First-principles data

Calculations on N_O-H complex near the a-Al$_2$O$_3$/a-InGaZnO$_4$ interface (6.5 Å from interface 1 on the amorphous InGaZnO$_4$ side) with r²SCAN (remark: one site in one model; a metastable level in HSE06; the glass itself may hold the carrier; the passivant doesn't stay bonded at the defect; includes a wider rearrangement of the stack; an unsure charge correction; the same calculation in HSE06 missed its lab check) yield a (+4/+3) charge transition level above the VBM of amorphous InGaZnO$_4$ of 1.07 eV.
Calculations on Zn_Si near the a-SiO$_2$/a-InGaZnO$_4$ interface (4-coordinated site (all O) in amorphous SiO$_2$, 0.8 Å away from interface 2) with HSE06 (remark: one site in one model; a metastable level; includes a wider rearrangement of the stack; not converged with the cell's size; this method missed its lab check) yield a (-1/-2) charge transition level above the VBM of amorphous InGaZnO$_4$ of 1.64 eV, an E$_c$ − E(-1/-2), amorphous InGaZnO$_4$ of 0.98 eV, a (-1/-2) charge transition level above the VBM of amorphous SiO$_2$ of 2.75 eV and an E$_c$ − E(-1/-2), amorphous SiO$_2$ of 4.72 eV.
With r²SCAN, we obtain for C_O-H complex near the a-HfO$_2$/a-InGaZnO$_4$ interface (6.7 Å from interface 1 on the amorphous InGaZnO$_4$ side) (remark: one site in one model; one charge is only metastable; the passivant doesn't stay bonded at the defect; includes a wider rearrangement of the stack; an unsure charge correction; its depth differs with its charge; the same calculation in HSE06 missed its lab check) a (+5/+4) charge transition level above the VBM of amorphous InGaZnO$_4$ of 3.98 eV.